(11-20) Mg2STe surface (R3m, No. 160), 12.8 Å film by HISS+SOC => electron affinity 3.0 eV
In5GaSe3S3 (Cm, No. 8), two-dimensional structure, 2 layers by r²SCAN+D3(BJ) (remark: doubtful) => electron affinity 4.4 eV
(101) BaIn2Te4 surface (P4/nbm, No. 125), 5.4 Å film by vdW-DF3-opt2 => electron affinity 3.8 eV
(100) HfTiNiSi2 surface (I-4m2, No. 119), 3.8 Å film by HSE06 => electron affinity 3.2 eV
(010) Tl2Te3 surface (C2/c, No. 15), 9.7 Å film by HSE06 => electron affinity 3.7 eV
Mo2S3Te (C2/m, No. 12), two-dimensional structure, 2 layers by LDA => electron affinity 4.8 eV
PbZrO3 (P21/c), (001) surface, 11.3 Å film by r2SCAN => electron affinity 2.3 eV
PoHgSe2 (C2/m, No. 12), two-dimensional structure, 3 layers by revTPSS => electron affinity 4.3 eV
(110) Rb2NaRhF6 surface (Fm-3m, No. 225), 9.0 Å film by HSE06 => electron affinity 2.6 eV
(110) LiTlZnSe2 surface (C2/m, No. 12), 11.6 Å film by PBEsol => electron affinity 3.7 eV
HfSnPtS6 (P312, No. 149), two-dimensional structure, 1 layer by rVV10 => electron affinity 5.2 eV
GaBN2 (P3m1), (11-20) surface, 8.6 Å film by PBEsol => electron affinity 3.1 eV
Pt3Se4Te2, V substituting for Pt (next to 3 Se and 3 Te) in a sheet, 1 in 9 by HSE06 (remark: doubtful) => electron affinity 4.8 eV
SiAsS (P-1), sheet, 2 layers by HSE06+D3 => electron affinity 3.6 eV
(101) ScAlN2 surface (P4/nmm, No. 129), 11.5 Å film by HSEsol => electron affinity 2.5 eV
(100) LiAgSO4 surface (I-4, No. 82), 10.1 Å film by MS0 => electron affinity 3.6 eV
CuAsSe2 (Pnma, No. 62), two-dimensional structure, 2 layers by r²SCAN+rVV10 => electron affinity 4.6 eV
InSbSe3, two-dimensional structure by LDA => electron affinity 5.1 eV
(11-20) SrZnOTe surface (P6_3mc, No. 186), 4.2 Å film by r2SCAN => electron affinity 1.9 eV
SrI2 (Pbca), (010) surface, 15.2 Å film by r2SCAN => electron affinity 2.5 eV
CdZnS2, (110) film, about 10 Å thick ({21-30} on the underlying hexagonal axes), with Te for the outermost S by AM05 => electron affinity 3.8 eV
CsICl6 (R-3m), (11-20) surface, 15.0 Å film by mBEEF => electron affinity 5.1 eV
(100) Al3AsSb2 surface (I-4m2, No. 119), 4.3 Å film by PBEsol => electron affinity 3.8 eV
(010) SrMn2F6 surface (C2/m, No. 12), 4.1 Å film by PBEsol (remark: not the ground state) => electron affinity 2.7 eV